Computed values

optB88-vdW gives Cu2 Ni2 Rh1 Ti1 (No. 44) (SL with (m, n) = (1, 1)) (remark: doubtful: the average over energy may be far from the value at the Fermi level itself, and can even change the other way) a density of states within about 0.4 eV of the Fermi energy of 0.961 states/eV per atom.
r²SCAN gives Ti6TaNb (P21/m) (2 + 2 superlattice) a density of states within about 0.4 eV of the Fermi energy of 1.229 states/eV per atom.
GGA-PBEsol predicts that Hf2 Mg1 (No. 166) has a density of states within about 0.4 eV of the Fermi energy of 0.654 states/eV per atom, a shear modulus (VRH average) of 53.70 GPa, a Young's modulus E in the Hill approximation of 132.0 GPa, a C11 of 160.6 GPa, a C12 of 52.49 GPa and a C13 of 35.86 GPa.
WC gives Al2 Bi1 P1 (No. 166) a density of states within about 0.4 eV of the Fermi energy of 0.391 states/eV per atom.
r²SCAN+rVV10 gives Hf1 S4 V1 (No. 164) a density of states within about 0.4 eV of the Fermi energy of 0.394 states/eV per atom, an electron spin polarization in an energy window around E_F of 85.79 % and a maximum site-projected spin moment of 1.327 μ_B.
LDA (VWN) gives Pd5 Pt5 Ru2 (No. 47) (SL with (m, n) = (1, 1)) a density of states within about 0.4 eV of the Fermi energy of 1.518 states/eV per atom.
r²SCAN predicts that Sr2Cu2AlGaN2 (P21/m) (2 + 2 superlattice) has a density of states within about 0.4 eV of the Fermi energy of 0.271 states/eV per atom.
AM05 gives ordered Cr2Al0.5Ga0.5 (No. 129) (SL with (m, n) = (2, 2)) a density of states within about 0.4 eV of the Fermi energy of 0.780 states/eV per atom.
GGA-PBEsol predicts that LaAg2AlIn (I4mm) (3 + 3 superlattice) has a density of states within about 0.4 eV of the Fermi energy of 0.638 states/eV per atom.
N12 gives Y5P (R-3m) a density of states within about 0.4 eV of the Fermi energy of 1.315 states/eV per atom.
OFR2 gives NbTe2 (P-6m2) a density of states within about 0.4 eV of the Fermi energy of 0.778 states/eV per atom.
LDA gives ordered Ca2Pt2Zn0.5Cd0.5 (No. 59) (SL with (m, n) = (2, 2)) a density of states within about 0.4 eV of the Fermi energy of 0.387 states/eV per atom.
HSE03 gives cubic perovskite BaNbO3 a density of states within about 0.4 eV of the Fermi energy of 0.226 states/eV per atom.
r²SCAN gives Co2 Mo2 Ta1 Ti2 W1 (No. 25) (SL with (m, n) = (2, 2)) a density of states within about 0.4 eV of the Fermi energy of 0.787 states/eV per atom, an electron spin polarization in an energy window around E_F of 23.33 % and a maximum site-projected spin moment of 1.622 μ_B.
LDA gives NbSe2 (P63mc) a density of states within about 0.4 eV of the Fermi energy of 0.545 states/eV per atom.
r²SCAN predicts that As1 Bi1 Ga1 In1 (No. 25) (SL with (m, n) = (3, 3)) has a density of states within about 0.4 eV of the Fermi energy of 0.084 states/eV per atom.
GGA-PBEsol predicts that C1 Hf3 N1 Zr3 (No. 143) (SL with (m, n) = (1, 1)) has a density of states within about 0.4 eV of the Fermi energy of 0.781 states/eV per atom.
LDA gives AlB2-type MgB2 (P6/mmm) a density of states within about 0.4 eV of the Fermi energy of 0.230 states/eV per atom.
GGA-PBEsol predicts that Be1 Cu2 Se4 Si1 (No. 38) has a density of states within about 0.4 eV of the Fermi energy of 0.196 states/eV per atom.
vdW-DF-cx predicts that Ga2 Y1 (No. 12) has a density of states within about 0.4 eV of the Fermi energy of 0.474 states/eV per atom.
mBEEF predicts that Cr3Si (Pm-3n) has a density of states within about 0.4 eV of the Fermi energy of 0.636 states/eV per atom.
OFR2 predicts that NbSeS (P3m1) (4 + 4 superlattice) has a density of states within about 0.4 eV of the Fermi energy of 0.543 states/eV per atom.
LDA gives ordered AgSbTe0.5Se0.5 (No. 26) (SL with (m, n) = (1, 1)) a density of states within about 0.4 eV of the Fermi energy of 0.136 states/eV per atom.
LDA gives In4HgSeTe2 (P2/m) a density of states within about 0.4 eV of the Fermi energy of 0.391 states/eV per atom.
AM05 gives Hf2 Ru1 Ta2 W1 (No. 123) (SL with (m, n) = (1, 1)) a density of states within about 0.4 eV of the Fermi energy of 0.933 states/eV per atom.
HISS predicts that BaAuGa (Pnma) has a density of states within about 0.4 eV of the Fermi energy of 0.325 states/eV per atom.
BEEF-vdW gives Ni2CuAuSn8 (P4/mmm) (1 + 1 superlattice) a density of states within about 0.4 eV of the Fermi energy of 0.432 states/eV per atom.
GGA-PBEsol predicts that C1 N1 Nb1 Sc1 (No. 164) (SL with (m, n) = (4, 4)) has a density of states within about 0.4 eV of the Fermi energy of 0.296 states/eV per atom.
SCAN gives Au1 La2 Ni2 (No. 65) a density of states within about 0.4 eV of the Fermi energy of 0.747 states/eV per atom.
LDA gives Ag3 Ti1 (No. 59) a density of states within about 0.4 eV of the Fermi energy of 0.760 states/eV per atom.
SCAN predicts that tantalum diselenide (TaSe2) (No. 166) has a density of states within about 0.4 eV of the Fermi energy of 0.471 states/eV per atom.
WC predicts that Bi1 In1 Mn1 Zr6 (No. 174) has a density of states within about 0.4 eV of the Fermi energy of 1.098 states/eV per atom.